DFT results

A surface Hf atom (bonded to 4 O, and to N of the adsorbate; 0.6 Å below the adsorbate-free surface's top heavy atom) beside intact adsorbed SiMe3(NMe2) on bare, unpassivated (001) surface of the monoclinic polymorph of HfO$_2$ (adsorption density 0.95 nm⁻²) was studied in HSE06 ΔSCF on r2SCAN+rVV10 geometries (remark: its lab check passed, but had no case like this; the surface is metastable, as it has a lower form; a bond of the surface opens; less sure for a transition metal in a compound), where its ΔBE(Hf 4f7/2) vs. the substrate peak equals 0.06 eV.